Calculated properties

Crystal & Symmetry & Case & Method & Result \\
\hline
CoHfNiSi$_{2}$ & C2/m & aluminum-for-cobalt substitution (Al$_{Co}$), sublattice concentration 1/6 & DFT-PBEsol & length of lattice vector a 10.44 Å; cell parameter along the b axis 3.686 Å; cell length c 7.376 Å; mean distance between the dopant and its 4 nearest neighbours 2.386 Å; per-atom volume change ΔV/V$_{0}$ 1.342 % \\
ReW$_{3}$ & R$\bar{3}$m & - & DFT-PBEsol & V/N 15.4 Å3/atom \\
TlGaSeTe & R3m & sheet, 3 layers & PBE+D3(BJ) & average distance from each atom to its closest neighbor 2.657 Å; height difference Δz between the highest and lowest atoms 21.91 Å; average interlayer spacing 8.312 Å \\
NiAs-type CrTe & P63/mmc & (10-10) surface, 10.7 Å film & DFT-PBE & total magnetic moment per atom 1.99 μB/atom \\